{"formula": "amorphous InGaZnO4 (cooled at 3 K/ps)", "case": "In atom (neighbours O at 2.12, 2.13, 2.18, 2.55 and 2.57 Å; H at 1.77 Å; nearest metal Ga at 3.31 Å; 1.77 Å from the defect) at an O vacancy holding one H (charge 0; as H on metal; the missing O was bonded to 1 In, 1 Ga and 2 Zn; nearest metals Ga at 1.8 Å, Zn at 2.1 Å, In at 2.4 Å, Zn at 2.5 Å and Ga at 3.5 Å)", "xc": "r²SCAN", "remark": "a learned potential made the glass; it may ionize in a larger cell; this form is never the stable one in HSE06", "s-like net spin within the atom's PAW radius [electrons]": 0.006, "p-orbital spin population in the atom's PAW sphere [electrons]": 0.008, "d contribution to the atomic spin moment inside the PAW sphere [electrons]": 0.002}